Computed values

r2SCAN+rVV10 run on AgInMg₂Se₄ (space group Cm, no. 8) finished: formation energy = -0.95 eV per atom
r2SCAN run on Cd₂CuGaS₄ (112̄) surface (space group Cm, no. 8) finished: surface formation energy = 0.44 J/m^2
r2SCAN run on Mg₂SnZr (space group P4/mmm, no. 123) finished: average volume per atom = 21.2 A^3/atom
a hydrogen-like model (on r2SCAN's band mass) run on AgCuHgSe₄Si (space group I4̄, no. 82), interstitial chlorine (Clᵢ) (remark: a hydrogen-like estimate) finished: donor level below the CBM = 0.01 eV, deepest defect level measured from the nearest band edge = 0.01 eV
r2SCAN+rVV10 run on Na₂PtTe₂ (space group Cmc2₁, no. 36) finished: K_0 = 31 GPa
r2SCAN+rVV10 run on Br₆CaCs₄ (space group R3̄c, no. 167) finished: rigidity modulus = 8 GPa, modulus of elasticity = 21 GPa
the study of doping limits (r2SCAN+rVV10, against HSE06's band edges) run on AlCNSi (space group Pmc2₁, no. 26) finished: p-type pinning energy relative to the VBM = 0.93 eV, n-type dopability limit below the conduction-band minimum (CBM) = 0.48 eV, larger of the n-type and p-type doping limits = 0.93 eV
HSE06 with spin-orbit coupling where it matters, averaged at 300 K, over all directions run on AuSbSr₂ (space group Fm3̄m, no. 225) finished: average effective mass of holes with the HSE06 hybrid functional = 0.16 m_e